| compound | symmetry | case | functional | E_f [eV] |
|---|---|---|---|---|
| Sr3Pd4Bi2Sb2 | #164 | neutral palladium monovacancy (8-fold site), vs. pure elements, 44 atoms/cell | PBEsol | 0.70 |